First-principles data

transition-state theory on r²SCAN+rVV10 run on otherwise H-covered Si(001)-2×1 with its in-plane lattice constant strained by −1.5%, reaction Cl* + H* → HCl(g) (recombinative desorption; both atoms leave one Si atom) with both atoms from the first of two neighbouring top atoms that aren't dimerised (SiH-Cl and SiH-H), periodic surface cell, 2.29 nm² (remark: this method missed its lab check on barriers) finished: log₁₀ of the first-order rate constant for barrier crossing at 400 °C, in s⁻¹ = -5.3, log₁₀ of the first-order rate constant for barrier crossing at 600 °C, in s⁻¹ = -0.9, log₁₀ of the first-order rate constant for barrier crossing at 800 °C, in s⁻¹ = 1.9, log₁₀ of the first-order rate constant for barrier crossing at 1000 °C, in s⁻¹ = 3.8
transition-state theory on ωB97M-V//r²SCAN+rVV10 with a CCSD(T) cluster correction run on amorphous SiO2 with 4.1×10¹⁴ OH/cm², reaction OH* + MeSO3H → O3SMe* + H2O (surface group's replacement), periodic surface cell, 1.45 nm² (remark: not checked against measurements; one patch of a glass that a learned potential made) finished: log10 of the rate constant in s⁻¹ from the adsorbed state at 400 °C = 4.1